DFT results

| Formula | Symmetry | System | Functional | Remark | Result |
|---|---|---|---|---|---|
| hexagonal Ba3Sr3Ca intermetallic | P6_3/m, No. 176 | (0001) surface, 13.7 Å thick layer | DFT (r2SCAN) | - | D(E) averaged from about 0.2 eV below to about 0.2 eV above E_F 1.552 states/eV per atom |
| rhombohedral Ca4Pt3 intermetallic | R-3m, No. 166 | (10-11) surface, 12.4 Å thick layer | hybrid DFT (HSE06) | - | D(E) averaged from about 0.2 eV below to about 0.2 eV above E_F 0.374 states/eV per atom |
| tetragonal TiAg4 intermetallic | I4/m, No. 87 | (1 0 0) surface, 6.4 Å thick layer | vdW-DF-cx | - | D(E) averaged from about 0.2 eV below to about 0.2 eV above E_F 0.984 states/eV per atom |
| orthorhombic ordered WGe0.5Si1.5(0 1 0) slab | Immm, No. 71 | 4.0 Å thick layer | DFT (LDA) | - | D(E) averaged from about 0.2 eV below to about 0.2 eV above E_F 1.030 states/eV per atom |
| tetragonal BaCuBi intermetallic | I4_1md, No. 109 | - | DFT (LDA) | - | D(E) averaged from about 0.2 eV below to about 0.2 eV above E_F 0.116 states/eV per atom |
| hexagonal zirconium niobium aluminum carbide ZrNbAlC | P-6m2, No. 187 | - | hybrid DFT (HSE06) | - | D(E) averaged from about 0.2 eV below to about 0.2 eV above E_F 0.281 states/eV per atom |
| FePd5 intermetallic | - | (010)-oriented film, about 11 Å thick, with nickel in place of the outermost palladium | HSE03 | doubtful | D(E) averaged from about 0.2 eV below to about 0.2 eV above E_F 0.474 states/eV per atom |
| tetragonal nickel antimonide Ni8Sb(0 0 1) slab | I4/mmm, No. 139 | 3.6 Å thick layer | DFT-PBEsol | - | D(E) averaged from about 0.2 eV below to about 0.2 eV above E_F 1.682 states/eV per atom; near-E_F spin polarization -53.49 %; max. atomic spin moment m_s 0.551 Bohr magnetons |
| tetragonal RaMnSbF(1 0 1) slab | P4/nmm, No. 129 | 8.2 Å thick layer | hybrid DFT (HSE06) | not the ground state | D(E) averaged from about 0.2 eV below to about 0.2 eV above E_F 0.186 states/eV per atom; near-E_F spin polarization -74.27 %; max. atomic spin moment m_s 4.460 Bohr magnetons |
| orthorhombic niobium nickel germanide NbNiGe(0 1 0) slab | Pnma, No. 62 | 3.7 Å thick layer | hybrid DFT (HSE06) | - | D(E) averaged from about 0.2 eV below to about 0.2 eV above E_F 0.387 states/eV per atom |
| orthorhombic TiCoAl intermetallic | Cmcm, No. 63 | - | HSE12 | - | D(E) averaged from about 0.2 eV below to about 0.2 eV above E_F 0.201 states/eV per atom |
| monoclinic Mg3Au2Zn4 intermetallic | C2/m, No. 12 | (0 1 0) surface, 6.4 Å thick layer | DFT (r2SCAN) | - | D(E) averaged from about 0.2 eV below to about 0.2 eV above E_F 0.390 states/eV per atom |
| tetragonal Zr5Fe4Rh intermetallic | P4/mmm, No. 123 | (1 1 0) surface, 6.7 Å thick layer | DFT (r2SCAN) | - | D(E) averaged from about 0.2 eV below to about 0.2 eV above E_F 0.975 states/eV per atom; near-E_F spin polarization -41.25 %; max. atomic spin moment m_s 2.612 Bohr magnetons |
| tetragonal lanthanum vanadium nickel phosphide LaVNiP2 | I-4m2, No. 119 | - | DFT (r2SCAN) | - | D(E) averaged from about 0.2 eV below to about 0.2 eV above E_F 0.327 states/eV per atom; near-E_F spin polarization 60.67 %; max. atomic spin moment m_s 1.518 Bohr magnetons |
| Cu3Si2 | R-3m | (10-11) surface, 9.3 Å film | hybrid DFT (HSE06) | - | D(E) averaged from about 0.2 eV below to about 0.2 eV above E_F 0.234 states/eV per atom |
| tetragonal BaPd2Ag4 intermetallic | I4/mmm, No. 139 | (1 0 0) surface, 10.5 Å thick layer | r2SCAN+SOC | - | D(E) averaged from about 0.2 eV below to about 0.2 eV above E_F 0.327 states/eV per atom |